PBEsol run on Ti2TaNbN4 (I4/mmm), (100) surface, 10.8 Å film finished: electronic DOS in a window of about ±0.2 eV centered on the Fermi energy = 0.430 states/eV per atom